Computed values

compound	symmetry	case	theory	remark	result
θ-Al2O3	C2/m	hydrogen interstitial (H_{i}), charge 0, spin 1/2, about Cs symmetry, nucleus: O with 3 Al at 1.76 to 1.83 Å, 2.46 Å from the atom with the most spin	r2SCAN on HSE06 geometries	this charge is never the stable one; in a test radical the isotropic part was over 25% off the all-electron value	isotropic ¹⁷O hyperfine coupling a -35.2 MHz; axial ¹⁷O hyperfine coupling b (A∥ = a + 2b) -7.27 MHz
single Pt adatom on monolayer h-BN	-	without surface reaction	GGA-PBEsol	the same calculation in r2SCAN+rVV10 missed its lab check; the program warned about an electronic state	binding energy against the free atom (positive if bound) 2.10 eV